Calculations on Ge-Ge bond cleavage by F⁻ in the germanium cluster model GeHF2-GeH3 in water (3 added explicit waters, c(etchant) = 1 mol/L, along the associative path) with ωB97M-V/SMD//B3LYP-D4 (remark: this method missed its lab check) yield a ΔE_elec of hydrogen-transfer TS4 relative to infinitely separated reactants of 58.6 kJ/mol and an electronic energy of the exit-channel complex relative to the separated-reactant asymptote of -70.1 kJ/mol.

With ωB97M-V/SMD//B3LYP-D4, we obtain for the aqueous cleavage of the Si-O bond of SiF3-OB(OH)3⁻ (a cluster model of borosilicate glass) by water (pure water, 3 explicit water molecules added, via the associative pathway) (remark: this method missed its lab check; no saddle was found, so a constrained structure stands in for it) a ΔE_elec of TS4 (Si–O cleavage) vs. separated reactants of -15.3 kJ/mol.

Calculations on HO2⁻-induced Ta–O scission in TaO(OH)2-OTaO(OH)2 (a cluster mimicking Ta2O5) in aqueous medium via a pathway that preserves the reagent's O–O bond (3 added explicit waters, c(etchant) = 1 mol/L, via initial addition of the new group to the metal) with ωB97M-V/SMD//B3LYP-D4 (remark: this method missed its lab check; no saddle was found, so a constrained structure stands in for it; includes the metal's uptake of water; the metal may hold too few waters; forms with a further bridge, which can be much lower, were left out) yield a ΔE_elec of TS4 (Ta–O cleavage) vs. separated reactants of -169.6 kJ/mol.

Calculations on the splitting of Si(OH)F2-OSiH3 (model cluster for SiO2) at its Si–O bond by aqueous HF with two etchant molecules taking part (associative mechanism, 3 additional explicit waters, preformed etchant complex at 1 mol/L) with ωB97M-V/SMD//B3LYP-D4 (remark: this method missed its lab check) yield an electronic energy of the fourth transition state relative to the separated reactants (Si-F forms and H transfer) of -41.1 kJ/mol, a ΔE_elec of adduct IM4 relative to the isolated reactants of -76.8 kJ/mol, an electronic energy of the fifth transition state relative to the separated reactants (H transfer) of -76.9 kJ/mol, a fifth-intermediate (adduct) electronic energy referenced to the reactants at infinite separation of -88.5 kJ/mol, an electronic energy of the sixth transition state relative to the separated reactants (Si-O breaks and H transfer) of -55.5 kJ/mol and an electronic energy of the exit-channel complex relative to the separated-reactant asymptote of -86.2 kJ/mol.

Calculations on the aqueous cleavage of the Si-O bond of SiF3-OSi(NH2)3 (a cluster model of silicon oxynitride) by water (helped by H3PO4) (3 further explicit waters, etchant at 1 mol/L, associative path) with ωB97M-V/SMD//B3LYP-D4 (remark: this method missed its lab check) yield a ΔE_elec of hydrogen-transfer TS4 relative to infinitely separated reactants of -73.7 kJ/mol, a ΔE_elec of adduct IM4 relative to the isolated reactants of -73.9 kJ/mol, an electronic energy of the fifth transition state relative to the separated reactants (H transfer) of -64.8 kJ/mol, a fifth-intermediate (adduct) electronic energy referenced to the reactants at infinite separation of -77.0 kJ/mol, an electronic energy of the sixth transition state relative to the separated reactants (Si-O breaks) of -76.2 kJ/mol and an electronic energy of the exit-channel complex relative to the separated-reactant asymptote of -95.8 kJ/mol.

Calculations on Ge–Ge oxidation in GeF3–GeH3 (Ge cluster model) by CH3CO3H(aq) (3 more waters included explicitly, 1 mol dm⁻³ etchant, oxidation proceeds stepwise) with ωB97M-V/SMD//B3LYP-D4 (remark: this method missed its lab check) yield an electronic energy of the fourth transition state relative to the separated reactants (Ge-O forms, Ge-O breaks, O-O breaks and H transfer) of 27.4 kJ/mol and an electronic energy of the exit-channel complex relative to the separated-reactant asymptote of -450.3 kJ/mol.

Calculations on the aqueous cleavage of the Si-O bond of SiF3-OSi(CH3)3 (a cluster model of a silylated oxide or low-k film) by acid hydrolysis with H3O⁺ (3 added explicit waters, c(etchant) = 1 mol/L, along the associative path) with ωB97M-V/SMD//B3LYP-D4 (remark: this method missed its lab check; the vibrations don't confirm a saddle) yield a ΔE_elec of TS4 (Si–O cleavage) vs. separated reactants of 0.7 kJ/mol.

Calculations on acid hydrolysis of the Si–N bond in the silicon nitride cluster model Si(NHSiH3)(OH)2-NHSiH3 by H3O⁺ in aqueous solution (3 added explicit waters, c(etchant) = 1 mol/L, along the associative path) with ωB97M-V/SMD//B3LYP-D4 (remark: this method missed its lab check; no saddle was found, so a constrained structure stands in for it) yield a ΔE_elec of TS4 (Si–N cleavage) vs. separated reactants of -58.4 kJ/mol.

Calculations on Si–N hydrolysis of SiH2(NH2)-NHSiH3 (H-rich nitride/polysilazane cluster model) in pure water (pure water, 3 explicit water molecules added, via the associative pathway) with ωB97M-V/SMD//B3LYP-D4 (remark: this method missed its lab check; no saddle was found, so a constrained structure stands in for it) yield a ΔE_elec of TS4 (Si–N cleavage) vs. separated reactants of -34.4 kJ/mol.

With ωB97M-V/SMD//B3LYP-D4, we obtain for the scission of the Si-N bond of SiF3-N(SiH3)2 (a Si3N4 model cluster) by NH2O⁻ in aqueous solution (3 added explicit waters, c(etchant) = 1 mol/L, along the associative path) (remark: this method missed its lab check) an electronic energy of the fourth transition state relative to the separated reactants (Si-O forms) of -121.1 kJ/mol, a ΔE_elec of adduct IM4 relative to the isolated reactants of -151.4 kJ/mol, an electronic energy of the fifth transition state relative to the separated reactants (H transfer) of -126.3 kJ/mol, a fifth-intermediate (adduct) electronic energy referenced to the reactants at infinite separation of -149.0 kJ/mol, an electronic energy of the sixth transition state relative to the separated reactants (Si-N breaks) of -146.1 kJ/mol and an electronic energy of the exit-channel complex relative to the separated-reactant asymptote of -173.9 kJ/mol.

Calculations on the aqueous Ga–As oxidation reaction between Br2 and the GaCl2(H2O)–AsH2 molecular cluster model of GaAs (3 more waters included explicitly, 1 mol dm⁻³ etchant, oxidation proceeds stepwise) with ωB97M-V/SMD//B3LYP-D4 (remark: this method missed its lab check; includes the metal's uptake of water; the metal may hold too few waters) yield an electronic energy of the fourth transition state relative to the separated reactants (Ga-Br forms and As-Br breaks) of -193.8 kJ/mol, an electronic energy of the fourth intermediate relative to the separated reactants (with the bond whole and a new group other than water on the metal after the oxidant has split) of -196.9 kJ/mol, an electronic energy of the fifth transition state relative to the separated reactants (H transfer) of -196.8 kJ/mol, an electronic energy of the fifth intermediate relative to the separated reactants (with the bond whole and a new group other than water on the metal after the oxidant has split) of -220.7 kJ/mol, an electronic energy of the sixth transition state relative to the separated reactants (As-Br forms and H transfer) of -194.2 kJ/mol and an electronic energy of the sixth intermediate relative to the separated reactants (with the bond whole and a new group other than water on the metal after the oxidant has split) of -219.1 kJ/mol.

Calculations on Ge–O bond cleavage in GeF3-OSiH3 (a cluster model of SiGe oxide) by HF and H3O⁺ in aqueous solution (associative mechanism, 3 additional explicit waters, preformed etchant complex at 1 mol/L) with ωB97M-V/SMD//B3LYP-D4 (remark: this method missed its lab check; the vibrations don't confirm a saddle) yield a ΔE_elec of TS4 (Ge–O cleavage) vs. separated reactants of -70.0 kJ/mol.

With ωB97M-V/SMD//B3LYP-D4, we obtain for the cleavage of the Ge–Sn bond by aqueous OH⁻ in the GeF3-SnH3 cluster model of GeSn (3 added explicit waters, c(etchant) = 1 mol/L, along the associative path) (remark: this method missed its lab check) a ΔE_elec of hydrogen-transfer TS4 relative to infinitely separated reactants of -20.7 kJ/mol and an electronic energy of the exit-channel complex relative to the separated-reactant asymptote of -117.4 kJ/mol.

With ωB97M-V/SMD//B3LYP-D4, we obtain for the SiF3-OAs(OH)2 + H3PO4 reaction (aqueous, Si-O cleavage, As-doped oxide cluster model) (3 added explicit waters, c(etchant) = 1 mol/L, along the associative path) (remark: this method missed its lab check) a ΔE_elec of TS4 (Si–O cleavage) vs. separated reactants of -32.5 kJ/mol and an electronic energy of the exit-channel complex relative to the separated-reactant asymptote of -44.2 kJ/mol.

Calculations on the cleavage of the Si–Ge bond by aqueous HF2⁻ in the SiH2(GeH3)-GeH3 cluster model of SiGe (3 added explicit waters, c(etchant) = 1 mol/L, along the associative path) with ωB97M-V/SMD//B3LYP-D4 (remark: this method missed its lab check) yield an electronic energy of the fourth transition state relative to the separated reactants (2 H transfers) of 22.0 kJ/mol and an electronic energy of the exit-channel complex relative to the separated-reactant asymptote of -105.8 kJ/mol.

Calculations on the cleavage of the Si–Ge bond by aqueous HF2⁻ in the SiH(GeH3)2-GeH3 cluster model of SiGe (3 added explicit waters, c(etchant) = 1 mol/L, along the associative path) with ωB97M-V/SMD//B3LYP-D4 (remark: this method missed its lab check) yield an electronic energy of the fourth transition state relative to the separated reactants (2 H transfers) of 32.9 kJ/mol and an electronic energy of the exit-channel complex relative to the separated-reactant asymptote of -89.9 kJ/mol.

Calculations on Si-N hydrolysis in SiF3-N(SiH3)2 (SiN cluster model, aqueous, F⁻-assisted) (3 added explicit waters, c(etchant) = 1 mol/L, along the associative path) with ωB97M-V/SMD//B3LYP-D4 (remark: this method missed its lab check) yield an electronic energy of the fourth transition state relative to the separated reactants (Si-F breaks and H transfer) of -43.5 kJ/mol, a ΔE_elec of adduct IM4 relative to the isolated reactants of -89.6 kJ/mol, an electronic energy of the fifth transition state relative to the separated reactants (H transfer) of -59.8 kJ/mol, a fifth-intermediate (adduct) electronic energy referenced to the reactants at infinite separation of -60.0 kJ/mol, an electronic energy of the sixth transition state relative to the separated reactants (Si-N breaks) of -68.4 kJ/mol and an electronic energy of the exit-channel complex relative to the separated-reactant asymptote of -98.0 kJ/mol.

Calculations on the aqueous cleavage of the Si-N bond of SiF3-NHSiH3 (a cluster model of silicon nitride) by water (helped by NH4⁺) (3 added explicit waters, c(etchant) = 1 mol/L, along the associative path) with ωB97M-V/SMD//B3LYP-D4 (remark: this method missed its lab check; no saddle was found, so a constrained structure stands in for it) yield a ΔE_elec of TS4 (Si–N cleavage) vs. separated reactants of -50.6 kJ/mol.

Calculations on the reaction of H3PO4 with GeF3–OGe(OH)3 (model compound for GeO2) that cleaves the Ge–O linkage in aqueous solution (3 added explicit waters, c(etchant) = 1 mol/L, along the associative path) with ωB97M-V/SMD//B3LYP-D4 (remark: this method missed its lab check) yield a ΔE_elec of TS4 (Ge–O cleavage) vs. separated reactants of -91.2 kJ/mol and an electronic energy of the exit-channel complex relative to the separated-reactant asymptote of -133.7 kJ/mol.

Calculations on the aqueous reaction between NH3 and SiF3-F that breaks the Si–F bond (3 added explicit waters, c(etchant) = 1 mol/L, along the associative path) with ωB97M-V/SMD//B3LYP-D4 (remark: this method missed its lab check) yield an electronic energy of the fourth transition state relative to the separated reactants (Si-F breaks and 3 H transfers) of -62.5 kJ/mol and an electronic energy of the exit-channel complex relative to the separated-reactant asymptote of -79.8 kJ/mol.

With ωB97M-V/SMD//B3LYP-D4, we obtain for the scission of the Si-N bond of SiF3-NH2 (a Si3N4 model cluster) by HF2⁻ in aqueous solution (3 added explicit waters, c(etchant) = 1 mol/L, along the associative path) (remark: this method missed its lab check) an electronic energy of the fourth transition state relative to the separated reactants (Si-N breaks and H transfer) of -93.4 kJ/mol and an electronic energy of the exit-channel complex relative to the separated-reactant asymptote of -181.9 kJ/mol.

Calculations on Si-Si scission by OH⁻(aq) (Si model cluster: SiF3-SiH3) (3 added explicit waters, c(etchant) = 1 mol/L, along the associative path) with ωB97M-V/SMD//B3LYP-D4 (remark: this method missed its lab check) yield an electronic energy of the fourth transition state relative to the separated reactants (2 H transfers) of -67.4 kJ/mol and an electronic energy of the exit-channel complex relative to the separated-reactant asymptote of -254.4 kJ/mol.

Calculations on the aqueous cleavage of the Si-O bond of Si(CH2Cl)(OH)2-OSiH3 (a cluster model of a low-k film or a silane's monolayer) by HF with H3O⁺ (associative mechanism, 3 additional explicit waters, preformed etchant complex at 1 mol/L) with ωB97M-V/SMD//B3LYP-D4 (remark: this method missed its lab check; the vibrations don't confirm a saddle) yield a ΔE_elec of TS4 (Si–O cleavage) vs. separated reactants of -29.7 kJ/mol.

With ωB97M-V/SMD//B3LYP-D4, we obtain for the aqueous Ge–Si oxidation reaction between H2O2 and the Ge(OH)2F–SiH3 molecular cluster model of SiGe (3 more waters included explicitly, 1 mol dm⁻³ etchant, oxidation proceeds stepwise) (remark: this method missed its lab check) an electronic energy of the fourth transition state relative to the separated reactants (Ge-O forms, O-O breaks and 3 H transfers) of 1.0 kJ/mol and an electronic energy of the exit-channel complex relative to the separated-reactant asymptote of -479.5 kJ/mol.